## cesium hexafluoroniobate (CsNbF₆) [R-3], -0.5% uniaxial strain along [0001]
HSE06@PBE results
calculated VBM–CBM gap: 8.24 eV